When N-decorated O vacancy near the interface of amorphous Al2O3 on amorphous InGaZn4O7 (0.1 Å into the amorphous Al2O3 from interface 1) is calculated with HSE06 (remark: one site in one model; the glass itself may hold the carrier; this method missed its lab check), the E(+1/-1) − E_V, with E_V of amorphous InGaZn4O7 is 1.61 eV.